Calculated properties

Y2OSe2 (space group No. 62) by r²SCAN with spin–orbit coupling → valence spin splitting 0.00 meV, valence spin splitting coefficient α 0.00 eV Å, conduction spin splitting 0.00 meV, conduction spin splitting coefficient α 0.00 eV Å
C2H6KO6P (space group P21/c) by r²SCAN with spin–orbit coupling → valence spin splitting 0.00 meV, valence spin splitting coefficient α 0.00 eV Å, conduction spin splitting 0.00 meV, conduction spin splitting coefficient α 0.00 eV Å
Cs3HI2 (space group No. 164) by r²SCAN with spin–orbit coupling → valence spin splitting 0.00 meV, valence spin splitting coefficient α 0.00 eV Å, conduction spin splitting 0.00 meV, conduction spin splitting coefficient α 0.00 eV Å
Cs2BaCdCl6 (space group Fm-3m) by r²SCAN with spin–orbit coupling → valence spin splitting 0.00 meV, valence spin splitting coefficient α 0.00 eV Å, conduction spin splitting 0.00 meV, conduction spin splitting coefficient α 0.00 eV Å
(H3O)F (space group No. 62) by r²SCAN with spin–orbit coupling → valence spin splitting 0.00 meV, valence spin splitting coefficient α 0.00 eV Å, conduction spin splitting 0.00 meV, conduction spin splitting coefficient α 0.00 eV Å
RbNaTe5 (space group No. 8) by r²SCAN with spin–orbit coupling → valence spin splitting 5 meV, valence spin splitting coefficient α 0.34 eV Å, conduction spin splitting 38 meV, conduction spin splitting coefficient α 0.35 eV Å
Y3Sc2Al3O12 (space group Ia-3d) by r²SCAN with spin–orbit coupling → valence spin splitting 0.00 meV, valence spin splitting coefficient α 0.00 eV Å, conduction spin splitting 0.00 meV, conduction spin splitting coefficient α 0.00 eV Å
K2MgCuH5 (space group No. 36) by r²SCAN with spin–orbit coupling → valence spin splitting 73 meV, conduction spin splitting 11 meV
Na2LiP3O9·4H2O (space group No. 2) by r²SCAN with spin–orbit coupling → valence spin splitting 0.00 meV, valence spin splitting coefficient α 0.00 eV Å, conduction spin splitting 0.00 meV, conduction spin splitting coefficient α 0.00 eV Å
C11H18N4S3 (space group No. 4) by r²SCAN with spin–orbit coupling → valence spin splitting 0.00 meV, conduction spin splitting 0.00 meV
Cs3VO(CO3)(O2)2 (space group No. 8) by r²SCAN with spin–orbit coupling → valence spin splitting 6 meV, conduction spin splitting 0.00 meV
CaSnP4O12 (space group C2/c) by r²SCAN with spin–orbit coupling → valence spin splitting 0.00 meV, valence spin splitting coefficient α 0.00 eV Å, conduction spin splitting 0.00 meV, conduction spin splitting coefficient α 0.00 eV Å
Ag3PtRh3O8 (space group C2/m) by r²SCAN with spin–orbit coupling → valence spin splitting 0.00 meV, valence spin splitting coefficient α 0.00 eV Å, conduction spin splitting 0.00 meV, conduction spin splitting coefficient α 0.00 eV Å
Li2ZnSiO4 (space group No. 31) by r²SCAN with spin–orbit coupling → valence spin splitting 0.00 meV, conduction spin splitting 0.00 meV
SrIrIO6 (space group No. 149) by r²SCAN with spin–orbit coupling → valence spin splitting 660 meV, conduction spin splitting 29 meV, conduction spin splitting coefficient α 0.25 eV Å
C18H18Br2O10 (space group No. 2) by r²SCAN with spin–orbit coupling → valence spin splitting 0.00 meV, valence spin splitting coefficient α 0.00 eV Å, conduction spin splitting 0.00 meV, conduction spin splitting coefficient α 0.00 eV Å